Simulation summary

According to r²SCAN+D4, lutetium sesquitelluride in Fddd, no. 70 has a mass density of 7.42 g/cc and an E_compound − E_competing phases of -140 meV atom⁻¹. As measured, it has a density of 7.8 g/cm³ (orthorhombic, 298 K).
At the HSE06 level, LiGa3Al2Te2Se6 in C2, no. 5 shows a computed energy gap of 1.89 eV.
According to r2SCAN, CaNiO3 in P6322, no. 182 has a modulus of rigidity of 58 GPa and a Young's modulus E of 151 GPa.
At the r2SCAN level, Ti2OsAl in Fm-3m, no. 225 shows a modulus of rigidity of 40 GPa and a Young's modulus E of 112 GPa.
At the r2SCAN level, the (111) facet of LiPtAl2 in Fm-3m, no. 225 shows an E_vac − E_F of 3.35 eV.
At the r²SCAN+D4 level, Bi7Te5 in P-3m1, no. 164 shows a cell volume per atom of 35.0 Å³/atom.
According to r2SCAN, MnTiN2 in I41/amd, no. 141 has a modulus of rigidity of 141 GPa and a Young's modulus E of 347 GPa.
According to r2SCAN, the (0001) surface of Ta6Au7C4 in R-3m has an E_ad (intact H2O, r2SCAN) of -0.23 eV.